DFT results

Within r2SCAN+rVV10, a surface F atom (bonded to 2 Hf; 3.3 Å below the adsorbate-free surface's top heavy atom) beside adsorbed atomic O on fluorinated monoclinic HfO2(-111) surface (18.3 F/nm²) (coverage 0.76 per nm²) (remark: the surface is metastable, as it has a lower form; a bond of the surface opens) is found to have a smallest bond length d(F–Hf) of 2.06 Å and a max. F-Hf bond distance of 2.12 Å. tetragonal P42/nmc Hf0.5Zr0.5O2 with Sc and P substituting 9.38% and 9.38% of the cations, respectively (stress-free, one quasi-random Hf13Zr13Sc3P3O64 cell) was studied in r2SCAN+rVV10 (remark: the tetragonal cell is distorted, and is tetragonal only on average), where its calculated density equals 7.439 g/cm³. Within r2SCAN+rVV10 on rev-vdW-DF2 geometries, an ordered monolayer of the alcohol C8H18O (R-OH → RO* + H*, R = octyl, H* on a surface anion) on clean MgO(100) surface (remark: this kind of calculation missed its lab check; at one density or more, protons moved, so the layer isn't quite the equation's product) is found to have a grafting density giving the lowest per-molecule energy (of 3.25, 3.79 and 4.55) of 4.55 molecules/nm². O vacancy near the amorphous HfO2/amorphous SiO2 interface (model 2) (1.0 Å into the amorphous HfO2 from interface 1, total charge 0, reaction: the O vacancy + H2 → 2 H on its cations) was studied in r2SCAN meta-GGA (remark: one path at one site in one model; the H2 is bound to the site; not checked against measurements), where its energy of the transition state relative to the final state equals 1.30 eV.